With RPBE//rev-vdW-DF2, we obtain for CCHCHC on Rh(211) (remark: the same calculation in rev-vdW-DF2 missed its lab check) a formation energy relative to CH₄(g) and H₂(g) of 5.28 eV. With scalar-relativistic CCSD(T), we obtain for the Fe + Tc system (two neutral atoms in free space) (lowest-energy state found, zero impact parameter, as a function of c.m. collision energy) (remark: not checked against measurements; less sure, as one determinant describes the pair poorly) a minimum approach distance at an energy of 1 eV of 1.687 Å and a minimum approach distance at an energy of 3 eV of 1.561 Å. Calculations on *Al(C₂H₅)₃ + *NiCl₂ → *Al(C₂H₅)₃Cl + *NiCl on the mixed Al/Ni-terminated NiAl(110) surface with harmonic transition-state theory on RPBE//rev-vdW-DF2 (remark: the saddle is only one stage's, and another may be higher; DFT didn't follow the whole path) yield a base-10 logarithm of the per-site forward rate constant in s⁻¹ at 200 °C and unit coverages of 7.9, a base-10 logarithm of the per-site forward rate constant in s⁻¹ at 300 °C and unit coverages of 9.0, a base-10 logarithm of the per-site forward rate constant in s⁻¹ at 400 °C and unit coverages of 9.8 and a log10 k_b (s⁻¹ per site, unit coverages) at 300 °C of 10.3. With PBE0-D3(BJ)/SMD//B3LYP-D4, we obtain for Si nitride Si-N bond cleavage by OH⁻ (Si(NH₂)₃-NHSiF₃ cluster, aqueous phase) (associative attack at 1 molar etchant, with 3 more water molecules included explicitly) (remark: this method missed its lab check) a reactant-complex free energy at 25 °C, referenced to the free reactants of 12.1 kJ/mol, a ΔG at 25 °C from the separated reactants to the first transition state (Si–O bond formation with hydrogen transfer) of 67.5 kJ/mol, a ΔG(INT) vs. separated reactants (adduct, 25 °C) of 31.6 kJ/mol, a ΔG_TS2 relative to the free reactants (Si-N breaking, T = 25 °C) of 52.3 kJ/mol and a ΔG(separated reactants → product complex) at 25 °C of -16.4 kJ/mol.